* Sr2PtPd (space group #225): PET-OMAD-S (machine-learned potential) bulk modulus K 54 GPa
* SrCa2TeO6 (space group #148): MACE-MPA-0+D3(BJ) (machine-learned potential) bulk modulus K 106 GPa
* TaV5Sn6 (space group Immm): PBEsol bulk modulus K 124 GPa
* platinum digermanide (space group #225): PBEsol bulk modulus K 131 GPa
* PtNiCu2 (space group I-4m2): PET-OMat-S (machine-learned potential) bulk modulus K 181 GPa
* BeZn2S3 (space group #44): vdW-DF3-opt2 bulk modulus K 81 GPa
* BeZnPb2SbPAs2 (space group P1): PBEsol bulk modulus K 56 GPa
* Co2RhNi3Sc6 (space group Immm): PBEsol bulk modulus K 129 GPa